Task: estimate the HSE03 result for rhombohedral germanium(II) telluride ((11-20) plane strained biaxially by +1.6%).
Answer: theoretical E_gap 0.45 eV
Measurements on unstrained GeTe (R3m) find an optical gap of 0.8 eV (crystalline, approximate absorption edge, probably Burstein-shifted above the true gap).

Task: estimate the r²SCAN result for NaLaZr2O6 (sodium lanthanum zirconium oxide) [#38].
Answer: theoretical E_gap 3.95 eV